- Y2O2BrI (#99), nanosheet, 1-layer: r²SCAN+D3(BJ)-ATM EA 2.5 eV
- BaZrO3 (R-3c), (10-10) surface, 3.4 Å film: DFT-PBEsol EA 1.8 eV